DFT results

formula, symmetry, case, theory, remark, E_form [eV]
Sc3RuGa2Al3, P31m, "neutral H interstitial, 27-atom cell, from the pure elements", PET-MAD-S 1.6 (machine-learned potential), doubtful: a label or description may not fit the structure that was computed, -0.2
Y3NiZn2Al3, #189, "neutral He interstitial, 27-atom cell, from the pure elements", PET-OMat-S (machine-learned potential), -, 5.7